Crystal, Space group, System, Functional, Remark, Work function φ [eV]
cubic TaW(311) surface, "Fd-3m, no. 227", 7.7 Å thick, r2SCAN+rVV10, -, 4.14
monoclinic ZrTi₂Nb₆(110) surface, "C2/m, no. 12", 8.3 Å thick, r2SCAN+SOC, -, 3.74
AuCu₂Zn, -, "slab cut parallel to the (110) plane, thickness ≈ 9 Å, indexed as {101} in the underlying tetragonal cell, Cd substituted for the outermost Au", PBEsol, doubtful, 4.59
trigonal Pt₂NiCuAl₆(11-20) surface, "P3m1, no. 156", 8.3 Å thick, HSE06, -, 4.84
auricupride (AuCu₃), -, "(311) surface, 4.5 Å thick", HSE06, -, 4.60
tetragonal CuAu₅Sn₄(110) surface, "I4, no. 79", 11.8 Å thick, r2SCAN+SOC, -, 4.39
tetragonal LaCoSi₃(100) surface, "I4mm, no. 107", 6.2 Å thick, PBEsol, -, 4.00
tetragonal Zr₂PdH₂(100) surface, "I4/mmm, no. 139", 7.9 Å thick, HSE12s+SOC, -, 3.88
cubic HfIrSn(110) surface, "F-43m, no. 216", 8.9 Å thick, optB88-vdW, -, 3.97
yttrium disilicide, -, "slab cut parallel to the (10-11) plane, thickness ~8 Å, Ga replacing the outermost Si atoms", HSE06, -, 4.11
cubic Ti₆Al₂C(111) surface, "Fm-3m, no. 225", 4.7 Å thick, BEEF-vdW, -, 4.35
dicopper tin trisulfide, -, "slab cut parallel to the (010) plane, slab thickness of about 11 Å, indexed in the ordered cell, S atoms nearest the surface replaced with O", PBEsol, -, 4.63